{"formula": "tetragonal Ni2HfGe2 (nickel hafnium germanide)", "sg": "I4/mmm, No. 139", "xc": "DFT (PBEsol)", "bulk modulus K [GPa]": 169}
{"formula": "monoclinic YScTe3 (yttrium scandium telluride)", "sg": "P21/m, No. 11", "case": "(010) slab, 8.4 Å thick layer", "xc": "optPBE-vdW", "remark": "doubtful: it includes the strain energy of another functional's geometry", "surface energy σ [J/m²]": 0.61}